DFT results

Pt7 Si2 Zn1(100) (No. 139), 7.9 Å thick layer
functional: PBEsol
specific surface energy: 1.98 J/m²

C54 titanium digermanide(001), 6.5 Å thick layer
functional: PET-OMat-S (machine-learned potential)
specific surface energy: 1.36 J/m²

Sr2Sn (Pnma), (001) surface, 10.0 Å film
functional: MACE-MPA-0 (machine-learned potential)
specific surface energy: 0.44 J/m²

Co4 Fe1(110) (No. 87), 13.2 Å thick layer
functional: PBEsol
specific surface energy: 2.93 J/m²

Pb1 Pd1 Yb1(10-10) (No. 189), 6.8 Å thick layer
functional: PBEsol
specific surface energy: 1.06 J/m²

SrRhGa (P4/nmm), (100) surface, 8.7 Å film
functional: HSE06
remark: doubtful: it includes the strain energy of another functional's geometry
specific surface energy: 0.99 J/m²

ordered In0.75Al0.25As(11-20) (No. 156), 6.3 Å thick layer
functional: HSE06
specific surface energy: 0.54 J/m²

Ga1 In2 Sb3(110) (No. 12), 8.6 Å thick layer
functional: HISS
remark: doubtful: it includes the strain energy of another functional's geometry
specific surface energy: 0.45 J/m²

C3 Ta1 V1 W1(11-20) (No. 156), 6.1 Å thick layer
functional: SG4
remark: doubtful: it includes the strain energy of another functional's geometry
specific surface energy: 3.20 J/m²

Al1 Ru2 Sc3(101) (No. 123), 9.2 Å thick layer
functional: PET-MAD-S 1.6 (machine-learned potential)
specific surface energy: 2.21 J/m²

Mn1 Pd1 S2(11-20) (No. 166), 4.7 Å thick layer
functional: HSE06
remark: doubtful: it includes the strain energy of another functional's geometry
specific surface energy: 0.34 J/m²

La1 Rh2 Zn5(010) (No. 71), 7.5 Å thick layer
functional: r2SCAN
specific surface energy: 1.11 J/m²